According to DFT-PBEsol, the band of the bend of OH bonded to Si (one mode per cell) at the reacting site before the step O-H* + SiMe3(NMe2) → O-SiMe3* + HNMe2 on dried amorphous SiO2 with strained, exposed Si sites and 1.4 free OH/nm² (1.5 nm² per periodic cell) (remark: not checked against measurements; one small patch, and a learned potential made the glass; rough, from few k-points) has a per-cell infrared absorption intensity summed over x and y in the surface plane of 280 km/mol.